We ran r²SCAN on BiSnCuIn in P3m1, no. 156 (remark: doubtful) and found that its Fermi velocity averaged over the Fermi surface is 8.611 10⁵ m/s.
We ran RPBE on CdZnTe2 in R-3m (remark: doubtful: it includes the strain energy of another functional's geometry) and found that its ΔH_f is -0.21 eV/atom.